* C6H7BrN2O3Pb (space group P21/c), (100) surface, ending in Br over H, from the bulk band edges: hybrid DFT (HSE06) electron affinity (EA) 3.8 eV